cubic BiAu4Ca4Sb3 in P-43m, #215 (at the lattice parameters of Sr4Au4BiSb3) was studied in SevenNet-0 (machine-learned potential), where its lowest optical phonon at the zone centre (negative if imaginary) equals 24.97 cm⁻¹.
LuPtGe3 in I4mm was studied in DFT (PBEsol), where its lowest optical phonon at the zone centre (negative if imaginary) equals 22.65 cm⁻¹.
orthorhombic platinum digermanide in Pnnm, #58 ((001)-plane biaxial strain: +2%, cell clamped out of plane) was studied in PET-OMAD-S (machine-learned potential), where its lowest optical phonon at the zone centre (negative if imaginary) equals 68.96 cm⁻¹.
Within PET-OMAD-S (machine-learned potential), SrPtAl2Si in I4mm is found to have a lowest optical phonon at the zone centre (negative if imaginary) of 111.1 cm⁻¹.
MoS3 in P63 was studied in PET-MAD-S 1.6 (machine-learned potential), where its lowest optical phonon at the zone centre (negative if imaginary) equals 57.19 cm⁻¹.
K2NiF4-type MnSr2O4 ((100)-plane biaxial strain: +2.4%, cell clamped out of plane) was studied in DFT (PBEsol) (remark: not the ground state), where its lowest optical phonon at the zone centre (negative if imaginary) equals -112.9 cm⁻¹.
monoclinic In4PN3 in Cm, #8 was studied in GFN1-xTB (tight binding), where its lowest optical phonon at the zone centre (negative if imaginary) equals 40.94 cm⁻¹.
Within HSE06+D3(BJ), hexagonal Mo3WS8 in P-6m2, #187 (shear strain of +2.25% between the [1-100] and [0001] directions) is found to have a lowest optical phonon at the zone centre (negative if imaginary) of 22.82 cm⁻¹.